Computed values

At the PET-OMat-S (machine-learned potential) level, rhombohedral In₃Al₂As₄Sb (#160) shows a Hill shear modulus of 26.20 GPa, a Young's modulus E in the Hill approximation of 66.90 GPa, a stiffness matrix element C11 of 86.10 GPa, a stiffness matrix element C12 of 31.76 GPa, a stiffness matrix element C13 of 28.59 GPa and a stiffness matrix element C33 of 99.94 GPa.
At the PET-OMat-S (machine-learned potential) level, cubic Co₇Al (#225) shows a Hill shear modulus of 75.68 GPa, a Young's modulus E in the Hill approximation of 194.3 GPa, a stiffness matrix element C11 of 201.8 GPa, a stiffness matrix element C12 of 123.8 GPa, a stiffness matrix element C44 of 117.7 GPa and a Poisson's ratio (Voigt–Reuss–Hill average) of 0.284.